Computed values

TaW5 (C2/m)
functional: GGA-PBEsol
average DOS within approximately ±0.4 eV of the Fermi level: 0.403 states/eV per atom

1T-HfTe2 (P-3m1), W substituting for Hf, 1 in 9
functional: rev-vdW-DF2
remark: doubtful
substitutional energy: 3.3 eV

RuIr2NiAl4 (P4mm), Cu substituting for Ir (14-fold site), 1 in 8
functional: GGA-PBEsol
substitutional energy: 1.6 eV

Rh1 V15 (Pm3̄m), substitutional Ti on the vanadium site (site 4 of 4), 1-in-30 replacement
functional: r²SCAN
average DOS within approximately ±0.4 eV of the Fermi level: 1.390 states/eV per atom

TiSn3SSe7 (P3m1), N substituting for Se (site 4 of 7), 1 in 28
functional: r2SCAN+rVV10
total spin magnetic moment of the cell: 1 Bohr magnetons
highest spin moment of any atom: 0.752 Bohr magnetons

Al2 Fe1 La3 O9 (P3̄m1)
functional: PBE0
remark: doubtful
computed largest spacing between adjacent energy levels near the Fermi level: 4.376 eV

Br6 Cd1 Mn2 (P3̄1m), 2D sheet, 2-layer stack
functional: r2SCAN+rVV10
electron effective mass m*: 1.28 m0

Au4 Li2 Pd1 (Immm)
functional: GGA-PBEsol
computed band gap E_g: 0.0 eV